We ran r²SCAN+rVV10 on the etch step (*Si)3Si• + PF5(g) → (*Si)3SiF + PF4(g) (the dangling bond taking F from PF5) on Si(111):H (1 H per top Si) (1.15 nm² cell) and found that its interatomic distance between the newly bonded Si and F atoms in the product is 1.62 angstrom. When the etch step (*O)3SiH + HF(g) + NH3(g) → (*O)3SiF + H2(g) + NH3(g) (HF replacing H, with NH3 as the proton's relay) on α-cristobalite SiO2(101) with 4.9 Si-H per nm² (1.63 nm² cell) is calculated with r²SCAN+rVV10, the interatomic distance between the newly bonded Si and F atoms in the product is 1.58 angstrom.